DFT results

[PBEsol] α-quartz silica (P3221), sodium replacing silicon, x_Na = 16.7% (remark: doubtful: the cell's symmetry or starting geometry may have kept it from a lower structure): calculated largest eigenvalue gap in the neighborhood of the Fermi level = 4.031 eV, calculated E_LUMO − E_HOMO = 0.000 eV [measured: undoped SiO2 (quartz, P3121): band gap = 9.0 eV (approximate)]
[rev-vdW-DF2] LiTlHgTe2 (C2/m), (001) surface, 9.1 Å film: calculated VBM–CBM gap = 1.24 eV
[PBEsol] CdSnS2 (P63mc) (remark: without LO-TO splitting): ω_max(Γ) = 324 1/cm
[PBEsol] Ta8Pt (I4/mmm), neutral Pt-on-Ta antisite (8-fold site), 27-atom cell: near-Fermi-level density of states (DOS, window half-width ≈ 0.4 eV) = 0.832 states/eV per atom
[PET-OMat-S (machine-learned potential)] NbMnAs (P-62m) (remark: not the ground state): bulk modulus B0 = 133 GPa
[r²SCAN] CdKNaPbS4 (C2): unit-cell parameter a = 10.02 Å, b-axis length = 8.784 Å, unit cell dimension c = 7.080 Å, volumetric mass density = 3.847 g cm⁻³, mean NN distance = 2.629 Å, average distance between Pb and its 4 nearest neighbours = 2.495 Å
[rev-vdW-DF2] HfZrTiTe6 (Cm), sheet, 1 layer: vacuum work function = 5.02 eV
[r²SCAN+SOC] LaPdSi (P213), yttrium replacing lanthanum, substitution level 1/8: near-Fermi-level density of states (DOS, window half-width ≈ 0.4 eV) = 0.487 states/eV per atom
[PBEsol] Cu4PdY5 (P4/mmm), neutral palladium-on-copper antisite (site 2 of 2), 40 atoms per supercell, pure elements as reference: formation energy E_f = -1.27 eV
[r²SCAN] copper molybdate-III (remark: not the ground state): largest atomic spin magnetic moment = 0.686 Bohr magnetons
[PBEsol] C4HfSi2Ta(11-20) surface (P3m1), 4.9 Å thick film: γ_surf = 2.04 J/m2
[MACE-MPA-0 (machine-learned potential)] Pt6TiV (P4/mmm), copper replacing platinum (next to 8 Pt and 4 V), substitution level 1/24: substitutional energy = 0.65 eV